Ti₄Ru₃Cu (Pmmm, orthorhombic)
functional: DFT-r2SCAN
E_f: -0.6 eV/atom

ZrV₅Ga₂N₂ (Amm2, orthorhombic)
functional: PET-MAD-S 1.6 (machine-learned potential)
E_f: -0.8 eV/atom

MgHg₂Be₂ZnS₆ (Cm, monoclinic)
functional: SevenNet-0 (machine-learned potential)
E_f: -0.7 eV/atom

In2Au3P5 (R3m)
functional: DFT-HSE06
E_f: 0.2 eV/atom

In5NAs4 (Imm2)
functional: vdW-DF-C09
E_f: -0.1 eV/atom

Rh4Bi4SeS3 (R3)
functional: PET-OMat-S+D3(BJ) (machine-learned potential)
E_f: -0.5 eV/atom

PtNi₂Ge₄ (R3̄m, rhombohedral)
functional: MACE-MPA-0 (machine-learned potential)
E_f: -0.3 eV/atom

HfZr₃Ga₄Sb₄ (I4mm, tetragonal)
functional: vdW-DF-cx
remark: doubtful: it includes the strain energy of another functional's geometry
E_f: -0.5 eV/atom

TaVSn₂ (Imm2, orthorhombic)
functional: GAM
remark: doubtful: it includes the strain energy of another functional's geometry
E_f: 0.2 eV/atom

LaCuGe₃ (I4mm, tetragonal)
functional: DFT-r2SCAN
E_f: -0.4 eV/atom

Sr3Mn2O8 (R-3m)
functional: DFT-r2SCAN
E_f: -2.6 eV/atom

CdZn₄S₂Te₃ (R3m, rhombohedral)
functional: WC
remark: doubtful: it includes the strain energy of another functional's geometry
E_f: -0.4 eV/atom

Fr₂KIBr₂ (C2/m, monoclinic)
functional: DFT-r2SCAN
E_f: -2.0 eV/atom

AgBC₄P₂N₂ (Cmm2, orthorhombic)
functional: MS0
E_f: 0.6 eV/atom

Pd₂CuAl (P4/mmm, tetragonal)
functional: r2SCAN+rVV10
E_f: -0.6 eV/atom

ZrRhAl₂ (P4/mmm, tetragonal)
functional: DFT-r2SCAN
E_f: -0.7 eV/atom